When a surface O atom (bonded to Si, and to Sb of the adsorbate; accepting an H bond from O; 0.7 Å below the adsorbate-free surface's top heavy atom; one of 2 alike) beside the adsorbed product of the step O-H* + O-Sb(NMe2)2* → (O)2Sb(NMe2)* + HNMe2 (earlier: Sb(NMe2)3 binds at O-H and loses NMe2 as HNMe2) on amorphous SiO2 bearing 4.1 OH groups per square nanometer (surface coverage 0.69 nm⁻²) is calculated with r2SCAN ΔSCF on r2SCAN+rVV10 geometries (remark: its lab check passed, but had no case like this; one small patch, and a learned potential made the glass; the surface is metastable, as it has a lower form; the product may have lower forms; less sure, as electrons probably drifted into a level that the hole pulls down), the core-level O 1s binding energy (from the vacuum level of the adsorbate-free surface, calibrated to one measured line) is 536.90 eV, the core-level O 1s binding-energy shift (relative to the substrate's own line) is -1.30 eV and the final-state (screening) part of the O 1s shift (relative to the substrate's own line) is -0.60 eV.

When a surface Hf atom (bonded to 3 O and 4 F, and to F of the adsorbate; 2.2 Å below the adsorbate-free surface's top heavy atom) beside intact adsorbed SiF4 on fluorinated monoclinic HfO2(-111), with 18.3 F per nm² (coverage 0.76 per nm²) is calculated with HSE06 ΔSCF on r2SCAN+rVV10 geometries (remark: its lab check passed, but had no case like this; the surface is metastable, as it has a lower form; less sure for a transition metal in a compound), the core-level Hf 4f7/2 binding-energy shift (relative to the substrate's own line) is 1.15 eV.

We ran HSE06 hybrid DFT on the point defect Ni_{i} in corundum (Al2O3) (charge +1, spin 1/2, about Ci symmetry, nucleus: O with 4 Al at 1.87 to 2.04 Å and 1 Ni at 2.13 Å, 2.13 Å from the atom with the most spin, mean of 2 alike) and found that its principal ¹⁷O hyperfine value (smallest in size) is 4.96 MHz, its principal ¹⁷O hyperfine value (middle in size) is 6.96 MHz, its principal ¹⁷O hyperfine value (largest in size) is 7.34 MHz and its core-polarization part of the isotropic ¹⁷O hyperfine coupling is -0.42 MHz.

When interstitial O paired with F sitting off-centre in the Ru vacancy in ruthenium metal in P6₃/mmc (96-site supercell, 3.36 Å apart, sharing no host neighbours, F beside 3 Ru, O beside 4 Ru) is calculated with r2SCAN meta-GGA, the change in the relaxation volume on pairing is 0.2 Å³, the largest displacement of a host atom is 0.32 Å, the Bader charge of F is -0.69 e, the shortest F-Ru distance is 2.18 Å, the displacement of F off the lattice site is 0.68 Å and the Bader charge of O is -0.97 e.

When the point defect Y_{Si} in β-Si3N4 in P63/m (charge state -1) is calculated with PBEsol (partly with r2SCAN force constants) + T-matrix (remark: not checked against measurements; the defect's scattering is probably a little low; a charged defect's resonance can depend on the cell's size; this method makes the pure crystal's conductivity far too high), the lowest resonant phonon-scattering frequency (sharp or broad, from the scattering phase shifts) is 2.9 THz.